{"formula": "pyrite-type MgTe₂", "case": "biaxial ε∥ = -0.75%, (111) plane", "xc": "PET-OMat-S+D3(BJ) (machine-learned potential)", "lowest zone-center optical phonon frequency (negative if imaginary) [cm^-1]": 56.63}